IGZO (R3m, No. 160), vanadium at the Ga position, ordered host, 1×10²⁰ defects per cm³ in charge state +2, excluding free-carrier scattering by HSE06 (partly with r2SCAN force constants) + T-matrix and Boltzmann transport (remark: the same calculation in r2SCAN missed its lab check on dopants that give free carriers; the real, disordered material conducts heat much less well) => mean phonon-defect scattering rate from the mass change alone (1.5 THz) 0.036 ns⁻¹
wurtzite zinc monoxide (P63mc, No. 186), Mn_Zn, neutral defect with 5 unpaired electrons, concentration 1 × 10²⁰ cm⁻³ by r2SCAN + T-matrix and Boltzmann transport (remark: this method missed its lab check; leaves out scattering by the defect's spin or reorientation) => mean phonon-defect scattering rate from the mass change alone (1.5 THz) 0.024 ns⁻¹, mean phonon-defect scattering rate from the mass change alone (2 THz) 0.086 ns⁻¹, mean phonon-defect scattering rate from the mass change alone (3 THz) 1.2 ns⁻¹, mean phonon-defect scattering rate from the mass change alone (4 THz) 2.2 ns⁻¹
wurtzite InN (P63mc), Ti on In's site, charge +1, no free-carrier scattering, 1e20 defects/cm³ by HSE06 (partly with r2SCAN force constants) + T-matrix and Boltzmann transport (remark: the same calculation in r2SCAN missed its lab check on dopants that give free carriers; from a small supercell, whose images affect the defect strongly) => mean phonon-defect scattering rate from the mass change alone (0.5 THz) 0.0060 ns⁻¹, mean phonon-defect scattering rate from the mass change alone (1 THz) 0.092 ns⁻¹, mean phonon-defect scattering rate from the mass change alone (1.5 THz) 0.45 ns⁻¹, mean phonon-defect scattering rate from the mass change alone (2 THz) 1.4 ns⁻¹, mean phonon-defect scattering rate from the mass change alone (3 THz) 13 ns⁻¹, mean phonon-defect scattering rate from the mass change alone (4 THz) 34 ns⁻¹
beta-carborundum, Fe_C, net charge +3, 3 unpaired e⁻, Fe relaxes off-site to a V-Fe_i-like complex, 1E20 defects/cc, no scattering by free electrons or holes by PBEsol (partly with r2SCAN force constants) + T-matrix and Boltzmann transport (remark: the same calculation in r2SCAN missed its lab check on dopants that give free carriers; leaves out scattering by the defect's spin or reorientation; from a small supercell, whose images affect the defect strongly) => mean phonon-defect scattering rate from the mass change alone (2 THz) 0.21 ns⁻¹, mean phonon-defect scattering rate from the mass change alone (3 THz) 1.3 ns⁻¹, mean phonon-defect scattering rate from the mass change alone (4 THz) 5.8 ns⁻¹, mean phonon-defect scattering rate from the mass change alone (6 THz) 82 ns⁻¹, mean phonon-defect scattering rate from the mass change alone (8 THz) 94 ns⁻¹, mean phonon-defect scattering rate from the mass change alone (12 THz) 48 ns⁻¹
diamond cubic elemental silicon (Fd-3m, No. 227), K_Si, 1×10²⁰ cm⁻³ neutral defects, each with 1 unpaired electron and potassium relaxed off-center by HSE06 (partly with r2SCAN force constants) + T-matrix and Boltzmann transport (remark: the same calculation in r2SCAN missed its lab check; leaves out scattering by the defect's spin or reorientation; from a small supercell, whose images affect the defect strongly; rough, as an atom is too loosely held to be harmonic) => mean phonon-defect scattering rate from the mass change alone (1 THz) 0.0041 ns⁻¹, mean phonon-defect scattering rate from the mass change alone (1.5 THz) 0.023 ns⁻¹, mean phonon-defect scattering rate from the mass change alone (2 THz) 0.082 ns⁻¹, mean phonon-defect scattering rate from the mass change alone (3 THz) 0.80 ns⁻¹, mean phonon-defect scattering rate from the mass change alone (4 THz) 5.7 ns⁻¹, mean phonon-defect scattering rate from the mass change alone (6 THz) 6.2 ns⁻¹
alpha-aluminium oxide, Pt_Al, charge state -3, off-center Pt, free-carrier scattering neglected, defect concentration 1×10²⁰ cm⁻³ by HSE06 (partly with r2SCAN force constants) + T-matrix and Boltzmann transport (remark: the same calculation in r2SCAN missed its lab check on dopants that give free carriers) => mean phonon-defect scattering rate from the mass change alone (2 THz) 5.3 ns⁻¹, mean phonon-defect scattering rate from the mass change alone (3 THz) 100 ns⁻¹, mean phonon-defect scattering rate from the mass change alone (4 THz) 540 ns⁻¹, mean phonon-defect scattering rate from the mass change alone (6 THz) 79 ns⁻¹, mean phonon-defect scattering rate from the mass change alone (8 THz) 68 ns⁻¹, mean phonon-defect scattering rate from the mass change alone (12 THz) 42 ns⁻¹
zinc-blende gallium(III) antimonide (F-43m, No. 216), Hf_Ga, net charge +1 per defect, number density 1 x 10^20/cm^3, scattering by free charge carriers excluded by PBEsol (partly with r2SCAN force constants) + T-matrix and Boltzmann transport (remark: the same calculation in r2SCAN missed its lab check on dopants that give free carriers; the host's gap nearly or wholly closes in this functional) => mean phonon-defect scattering rate from the mass change alone (0.5 THz) 0.065 ns⁻¹, mean phonon-defect scattering rate from the mass change alone (1 THz) 3.5 ns⁻¹, mean phonon-defect scattering rate from the mass change alone (1.5 THz) 28 ns⁻¹, mean phonon-defect scattering rate from the mass change alone (2 THz) 15 ns⁻¹, mean phonon-defect scattering rate from the mass change alone (3 THz) 4.6 ns⁻¹
C (Fd-3m), Mg on C's site, neutral, 2 unpaired electrons, 1e20 defects/cm³ by HSE06 (partly with r2SCAN force constants) + T-matrix and Boltzmann transport (remark: the same calculation in r2SCAN missed its lab check; leaves out scattering by the defect's spin or reorientation; rough, as its spin state depends on the k-points; rough, as a distortion around the defect is nearly unstable) => mean phonon-defect scattering rate from the mass change alone (4 THz) 0.045 ns⁻¹, mean phonon-defect scattering rate from the mass change alone (6 THz) 0.26 ns⁻¹, mean phonon-defect scattering rate from the mass change alone (8 THz) 0.97 ns⁻¹, mean phonon-defect scattering rate from the mass change alone (12 THz) 9.3 ns⁻¹, mean phonon-defect scattering rate from the mass change alone (16 THz) 61 ns⁻¹, mean phonon-defect scattering rate from the mass change alone (24 THz) 48 ns⁻¹
hexagonal gallium mononitride, B_N, charge state -1, 1 unpaired electron, free-carrier scattering neglected, defect concentration 1 × 10²⁰ cm⁻³ by PBEsol (partly with r2SCAN force constants) + T-matrix and Boltzmann transport (remark: the same calculation in r2SCAN missed its lab check on dopants that give free carriers; leaves out scattering by the defect's spin or reorientation; the change in the bonds probably reaches beyond the atoms calculated; from a small supercell, whose images affect the defect strongly) => mean phonon-defect scattering rate from the mass change alone (1 THz) 9.8e-05 ns⁻¹, mean phonon-defect scattering rate from the mass change alone (1.5 THz) 0.00049 ns⁻¹, mean phonon-defect scattering rate from the mass change alone (2 THz) 0.0015 ns⁻¹, mean phonon-defect scattering rate from the mass change alone (3 THz) 0.0075 ns⁻¹, mean phonon-defect scattering rate from the mass change alone (4 THz) 0.030 ns⁻¹, mean phonon-defect scattering rate from the mass change alone (6 THz) 0.041 ns⁻¹
beta-Si3N4 (P63/m), Se on N's site, 2c (on the threefold axis) N site, charge -1, no free-carrier scattering, 1e20 defects/cm³ by r2SCAN + T-matrix and Boltzmann transport (remark: this method missed its lab check on dopants that give free carriers; this method makes the pure crystal's conductivity far too high) => mean phonon-defect scattering rate from the mass change alone (2 THz) 0.84 ns⁻¹, mean phonon-defect scattering rate from the mass change alone (3 THz) 7.3 ns⁻¹, mean phonon-defect scattering rate from the mass change alone (4 THz) 29 ns⁻¹, mean phonon-defect scattering rate from the mass change alone (6 THz) 130 ns⁻¹, mean phonon-defect scattering rate from the mass change alone (8 THz) 74 ns⁻¹, mean phonon-defect scattering rate from the mass change alone (12 THz) 48 ns⁻¹
cubic zinc telluride, Ge_Te, net charge -2 per defect, number density 1 x 10^20/cm^3, scattering by free charge carriers excluded by HSE06 (partly with r2SCAN force constants) + T-matrix and Boltzmann transport (remark: the same calculation in r2SCAN missed its lab check on dopants that give free carriers; the change in the bonds probably reaches beyond the atoms calculated) => mean phonon-defect scattering rate from the mass change alone (0.5 THz) 0.017 ns⁻¹, mean phonon-defect scattering rate from the mass change alone (1 THz) 0.34 ns⁻¹, mean phonon-defect scattering rate from the mass change alone (1.5 THz) 3.2 ns⁻¹, mean phonon-defect scattering rate from the mass change alone (2 THz) 8.7 ns⁻¹
zinc-blende GaP (F-43m), Cr on Ga's site, charge -1, 4 unpaired electrons, no free-carrier scattering, 1e20 defects/cm³ by r2SCAN + T-matrix and Boltzmann transport (remark: this method missed its lab check on dopants that give free carriers; leaves out scattering by the defect's spin or reorientation; rough, as its electronic state depends on the k-points) => mean phonon-defect scattering rate from the mass change alone (0.5 THz) 0.00059 ns⁻¹, mean phonon-defect scattering rate from the mass change alone (1 THz) 0.010 ns⁻¹, mean phonon-defect scattering rate from the mass change alone (1.5 THz) 0.063 ns⁻¹, mean phonon-defect scattering rate from the mass change alone (2 THz) 0.27 ns⁻¹, mean phonon-defect scattering rate from the mass change alone (3 THz) 3.9 ns⁻¹